DFT results

r2SCAN+rVV10 gives polar orthorhombic (Pca21) ZrO2 with La on 6.25% of the cation sites and compensating vacancies on 1.56% of the O sites ((001) film at +1% biaxial strain, one quasi-random Zr30La2O63 cell, single domain, axis 1 the long one and 3 along the polarization as counted from fluorite) (remark: not checked against measurements) an elastic constant C44 of 80 GPa, an elastic constant C55 of 68 GPa and an elastic constant C66 of 97 GPa.

rev-vdW-DF2 predicts that C2H4 on Rh(111) (remark: this method missed its lab check) has an adsorption energy (negative if bound) of -1.26 eV and a formation energy (against CH4(g) and H2(g)) of 1.10 eV.

rev-vdW-DF2 gives Sc substituting for one Ru atom at a depth of 1.3 Å in Al-terminated RuAl(100) a height of Sc above the clean surface's top atoms of -1.32 Å, a displacement of Sc from the lattice site of 0.06 Å, a distance from Sc to the nearest Al of 2.72 Å, a distance from Sc to the nearest Ru of 2.83 Å, a Bader charge of Sc of 1.18 e and a largest displacement of a host atom of 0.24 Å.

transition-state theory on rev-vdW-DF2//r2SCAN+rVV10 gives the reaction Si2H6(g) → Si2H5* + H* (dissociative adsorption) at the two atoms of one dimer (bare Si and bare Si) on clean Si(001)-2×1 at an in-plane strain of −1.5% (2.29 nm² cell) (remark: r2SCAN+rVV10 missed its lab check on barriers) a log10 of the rate constant of crossing the barrier in s⁻¹ (from the adsorbed state, 800 °C) of 10.3 and a log10 of the rate constant of crossing the barrier in s⁻¹ (from the adsorbed state, 1000 °C) of 10.5.

DD-RSH-CAM gives the point defect Ru_i in sinoite (disilicon dinitride oxide) (remark: a lower state may be missing; less sure for a partly filled d or f shell; the host's gap may be too wide; this method missed its lab check) a transition level above valence band (+2/+1) of 2.59 eV, a transition level below conduction band (+2/+1) of 5.51 eV, a transition level above valence band (-1/-2) of 5.79 eV and a transition level below conduction band (-1/-2) of 2.32 eV.

ωB97M-V//ωB97X-D3(BJ) predicts that the gas-phase dissociative ionization e⁻ + TaO(OMe)3 → TaO(OMe)2 + OCH3⁺ (rearranged) + 2 e⁻ (remark: not checked against measurements) has a thermochemical threshold energy at 0 K of 12.10 eV.

LC-ωPBE-D3(BJ)/SMD//B3LYP-D4 predicts that the reaction SiF3-SiH3 + HF2⁻ (Si-Si cleavage, aqueous, Si cluster model) (3 further explicit waters, etchant at 1 mol/L, associative path) (remark: this method missed its lab check) has a Gibbs energy barrier at 25 °C (largest rise from the reactants or any minimum reached first) of 74.2 kJ/mol and a log10 of the Eyring rate per bond in s⁻¹ (25 °C, 1 mol/L of etchant) of -0.2.

PBEsol gives charge-compensated Al/Ti co-doped polar orthorhombic ZrO2 (Pca2_1) with Al on 12.5% and Ti on 6.25% of cation sites and vacancies on 3.12% of O sites (stress-free, one quasi-random Zr26Al4Ti2O62 cell) (remark: not checked against measurements; uncertain, as one strain is very soft) a Hill bulk modulus of 158 GPa and a Hill shear modulus of 71 GPa.

ωB97M-V//ωB97X-D3(BJ) predicts that the gas-phase reaction MoO2H⁻ → Mo(O)H + O⁻ (remark: not checked against measurements; unsure, as CCSD(T) disagrees) has a dissociation energy at 0 K of 7.14 eV.

ωB97M-V/SMD//B3LYP-D4 gives acid hydrolysis of the Si–O bond in the SiO2 cluster model SiF3-OSi(OH)2F by aqueous H3O⁺ (3 further explicit waters, etchant at 1 mol/L, associative path) (remark: this method missed its lab check; in ωB97M-V/SMD it lies below a neighboring minimum, so is no barrier from that side; probably too high, as the hydronium must stay beside the bond) a Gibbs energy of the third transition state relative to the separated reactants (H transfer, 25 °C) of 63.7 kJ/mol.

PBEsol ΔSCF on r2SCAN+rVV10 geometries gives a surface Ru atom (bonded to H and 12 Ru; 2.1 Å below the adsorbate-free surface's top heavy atom; one of 3 alike) beside reacted SiI4 (split into I3Si (on Ru) and I (on Ru)) on Ru(0001), with a full layer of H in fcc hollows (coverage 0.99 per nm²) (remark: its lab check passed, but had no case like this; other products may be lower) a core-level Ru 3d5/2 binding energy (from the Fermi level, calibrated to one measured line) of 280.05 eV and a core-level Ru 3d5/2 binding-energy shift (relative to the substrate's own line) of 0.05 eV.

DD-PBE0 on r2SCAN+rVV10 geometries gives rutile TiO2 with 1 Ti replaced by Ga and 1 by Ta in a supercell of 16 formula units (lowest arrangement found, stress-free, space group Fmmm) (remark: not checked against measurements) a calculated band gap of 3.10 eV.

r2SCAN-D4//ωB97X-D3(BJ) gives the gas-phase dissociative ionization e⁻ + nPr → C2H4 + CH3⁺ + 2 e⁻ (parent molecule: propyl radical) (remark: not checked against measurements) a thermochemical threshold energy at 0 K of 11.22 eV.

PBEsol predicts that the point defect S_P in zinc-blende boron phosphide (charge +1) has a distance from S to B (the 4 nearest B) of 1.97 Å and a stretching force constant between S and B (the 4 nearest B) of 5.2 eV/Å².

r2SCAN ΔSCF on r2SCAN+rVV10 geometries gives a C atom (bonded to H, 2 C and Ni; one of 8 alike) of intact adsorbed NiCp2 on pristine NiSi(010) in the Pnma setting with b as the smallest lattice parameter (coverage 0.89 per nm²) (remark: its lab check passed, but had no case like this; the thin slab distorts; the surface is metastable, as it has a lower form; partly dissociated, with a bond stretched by over 18%; the hole is probably overscreened in this small cell; a charge-transfer final state, so the main line may lie higher) a core-level C 1s binding energy (from the Fermi level, calibrated to one measured line) of 284.65 eV.

PBEsol + Boltzmann transport with a constant relaxation time gives cubic CdRuY4 (F-43m) (r2SCAN structure) (remark: the same calculation in r2SCAN missed its lab check on Hall coefficients for a constant mean free path) an ordinary weak-field Hall coefficient at 295 K (negative if electron-like) of 4.80 ×10⁻¹⁰ m³/C.

PBEsol predicts that polar orthorhombic (Pca21) Hf0.5Zr0.5O2 with Ga on 18.8% of the cation sites and compensating vacancies on 4.69% of the O sites (stress-free, one quasi-random Hf13Zr13Ga6O61 cell, uniform polarization reversal with oxygen crossing the cation planes, through Pbcm) (remark: not checked against measurements) has a switching barrier of 151.2 meV per formula unit, an energy of the reversed state relative to the start, with the dopants left in place of 0.8 meV per formula unit and a spontaneous polarization (half the charge switched along c) of 84.8 μC/cm².

HSE06 on r2SCAN geometries gives an O atom (bonded to 3 In; 3.44 Å from the defect) at an O vacancy (charge +2; the missing O was bonded to 3 In and 1 Zn; nearest metals Zn at 2.1 Å, In at 2.2 Å, In at 2.5 Å, In at 2.7 Å and Zn at 3.4 Å) in a-In-Zn-O (cation ratio In:Zn = 1:1) (remark: such values missed their lab check; a learned potential made the glass) a quadrupole coupling C_Q of ¹⁷O of -2.86 MHz.

scalar-relativistic PBE0 gives a two-atom system of uncharged Li and In in free space (lowest electronic state found, relative to the separate atoms) (remark: not checked against measurements) an interaction energy (0.1 Å apart) of 9840.3 eV, an interaction energy (0.125 Å apart) of 6782.8 eV, an interaction energy (0.15 Å apart) of 4934.2 eV, an interaction energy (0.2 Å apart) of 2930.6 eV, an interaction energy (0.25 Å apart) of 1890.2 eV and an interaction energy (0.3 Å apart) of 1259.4 eV.

HSE06 on r2SCAN geometries gives an In atom (bonded to 6 O; 2.53 Å from the defect) at interstitial H (charge -1; as a hydroxyl; nearest metals In at 2.5 Å, Zn at 2.5 Å, In at 2.6 Å, In at 2.6 Å and Zn at 2.7 Å) in amorphous In-Ga-Zn oxide (In:Ga:Zn = 2:1:1) (remark: such values missed their lab check, which had only other elements; a learned potential made the glass; metals trap two of the electrons, and in HSE06 such forms are almost never as stable as charge +1) a quadrupole coupling C_Q of ¹¹⁵In of 268 MHz.

r2SCAN predicts that an O atom (bonded to 1 In, 1 Ga and 1 Zn; 2.84 Å from the defect) at interstitial H (charge -1; as H on metal; nearest metals Zn at 1.6 Å, Zn at 1.7 Å, In at 3.2 Å, In at 3.4 Å and Zn at 3.4 Å) in amorphous InGaZnO4 of low density (5.53 g/cm³) (remark: not checked against measurements; a learned potential made the glass; usually not the lowest form at this charge; without the cell's charged background, about 0.2 eV higher per unit of positive charge; with the core hole its sign may differ) has an initial-state O 1s binding-energy shift (relative to its element's mean in the defect-free film) of -0.23 eV and an initial-state O 1s binding-energy shift (relative to the same atom without the defect) of -0.02 eV.

binary-encounter-Bethe (BEB) theory on Hartree-Fock orbitals with an ωB97M-V threshold predicts that gaseous MoO2(OMe) (name: methoxodioxomolybdenum) (remark: not checked against measurements; Hartree-Fock's electronic state may differ from DFT's) has an electron-impact ionization rate coefficient (Maxwellian electrons, kT = 2 eV) of 1.5e-16 m³/s, an electron-impact ionization rate coefficient (Maxwellian electrons, kT = 3 eV) of 1.3e-15 m³/s, an electron-impact ionization rate coefficient (Maxwellian electrons, kT = 5 eV) of 9.7e-15 m³/s and an electron-impact ionization rate coefficient (Maxwellian electrons, kT = 10 eV) of 5.8e-14 m³/s.

r2SCAN+rVV10 gives zinc blende AlN doped with 50% Sc on the cation sites (stress-free, one quasi-random Al24Sc24N48 cell) (remark: not checked against measurements) an energy relative to the wurtzite phase of 54.4 meV per formula unit.

HSE06 ΔSCF on r2SCAN+rVV10 geometries predicts that an N atom (in C4H13N2Si; bonded to 2 C and Si; accepting an H bond from O; one of 2 alike) of the adsorbed product of the step O-H* + SiH(NMe2)3 → O-SiH(NMe2)2* + HNMe2 on hydroxylated α-Al2O3(0001), with 15.3 bridging OH per nm² (coverage 0.73 per nm²) (remark: not checked against measurements; the product may have lower forms) has a core-level N 1s binding-energy shift (relative to N bonded to 2 C and Si in gaseous SiH(NMe2)3) of -0.68 eV.